{"compound": "In3 Sn1 Te4 Zr4", "space_group": "Pmmm, no. 47", "method": "r²SCAN", "magnetic moment [μB per atom]": 0.00}
{"compound": "O1 Ti3 W1", "space_group": "Pm-3m, no. 221", "method": "r²SCAN", "magnetic moment [μB per atom]": 0.00}
{"compound": "Br1 La5 P4", "space_group": "I4/m, no. 87", "method": "r²SCAN+rVV10", "magnetic moment [μB per atom]": 0.00}
{"compound": "Mn3Co4Al", "space_group": "Im-3m", "method": "r²SCAN", "magnetic moment [μB per atom]": 1.51}